We ran TASK on ScAgSn in P63mc and found that its calculated band gap is 0.00 eV.

We ran LDA+SOC on RuWV in No. 129 and found that its calculated band gap is 0.00 eV.

We ran HSE06 on TiAlSiN(11-20) in No. 186 (7.1 Å thick film) and found that its calculated band gap is 0.00 eV.

We ran HISS+SOC on SrAg4 in I4/mmm and found that its calculated band gap is 0.00 eV.

When Sc3Cu2Al in P4/mmm is calculated with HSE06, the calculated band gap is 0.00 eV.

When AmRbO<sub>2</sub>F<sub>2</sub> in No. 166 is calculated with HSE12s (remark: doubtful), the calculated band gap is 3.90 eV.

We ran PBEsol on the (110) surface of Fe2CoAl in F-43m (9.9 Å film) and found that its calculated band gap is 0.00 eV.

We ran HISS on SnAgScS<sub>3</sub> in No. 63 and found that its calculated band gap is 1.51 eV.

We ran HSE12 on hexagonal ZrO(10-11) (5.2 Å thick film) and found that its calculated band gap is 0.00 eV.

When Bi<sub>2</sub>SnAu in No. 59 is calculated with HSE06, the calculated band gap is 0.00 eV.

When NaYSSe in R3m is calculated with HISS, the calculated band gap is 3.29 eV.

We ran PBEsol on Nb<sub>2</sub>Zr<sub>2</sub>CN<sub>3</sub>(11-20) in No. 160 (6.4 Å thick film) and found that its calculated band gap is 0.00 eV.